First-principles data

We ran DFT-PBEsol on a neutral C antisite on the N site (next to 6 Ta) in CMoNTa [P3m1, trigonal] (32-atom supercell, referenced to the pure elements) and found that its formation energy is 2.05 eV.
We ran hybrid DFT (HSE06) on a neutral vacancy on the Al sublattice in AlCu$_5$P [P4/mmm, tetragonal] (28-atom supercell, referenced to the pure elements) (remark: doubtful: it includes the strain energy of another functional's geometry) and found that its formation energy is 1.69 eV.
We ran DFT (r2SCAN) on a neutral vacancy on the Mg sublattice in MgPdPt$_4$Sb [P4/mmm, tetragonal] (28-atom supercell, referenced to the pure elements) and found that its formation energy is 3.68 eV.
We ran SevenNet-l3i5+D3(BJ) (machine-learned potential) on a neutral Cs vacancy (site 1 of 3) in Cs3RbTe2 [P-4m2] (24-atom cell, from the pure elements) and found that its formation energy is 2.02 eV.